Pt8Ni (space group I4/mmm), (1 0 0) facet, 16.5-Å-thick slab
functional: EAM (force field)
surface energy γ: 2.54 J m⁻²

Sb2AsSe2 (space group C2/m), sheet, 2 layers
functional: HSE06+D3
theoretical smallest direct gap: 1.065 eV

Ca2SiO4 (dicalcium silicate) (space group C2/c)
functional: HSE06
min. internuclear distance: 1.628 Å

Ti3VC2N2 (space group P4/mmm)
functional: r²SCAN
D(E) averaged from about 0.4 eV below to about 0.4 eV above E_F: 0.430 states/eV per atom

C15 NbCr2 (space group Fd-3m), Pd atom occupying a Cr lattice site (Pd_Cr), site fraction 1/16
functional: PBEsol
ΔE_sub: 0.31 eV

CsCd2BO3Cl2 (space group R32)
functional: SevenNet-l3i5 (machine-learned potential)
shear modulus (VRH average): 8.32 GPa
Hill Young's modulus E_H: 22.01 GPa
C11: 50.42 GPa
C12: 20.76 GPa
C13: 12.79 GPa
C33: 19.14 GPa

Sc2Al4As5Se (space group C2)
functional: PBEsol
polycrystalline transverse sound velocity: 3.024 km/s
Debye temperature from elastic wave velocities: 376.2 K

Ta5Ru6Pt (space group Immm)
functional: r2SCAN+SOC
D(E) averaged from about 0.4 eV below to about 0.4 eV above E_F: 0.534 states/eV per atom

Hf2Zr3Se7Te3 (space group P1), Sb substituting for Se (site 4 of 7), 1 in 14
functional: rVV10
ΔE_sub: 2.12 eV

Ga3Al2N2Sb2P (space group Cm)
functional: PBEsol
theoretical VBM–CBM gap: 0.00 eV

Y4HfN5 (space group I4/m), (110) surface, 5.3 Å film
functional: PBEsol
WF: 2.29 eV

MgCd2STe2 (space group Imm2), (0 1 0) facet, 13.2-Å-thick slab
functional: TM
theoretical VBM–CBM gap: 1.64 eV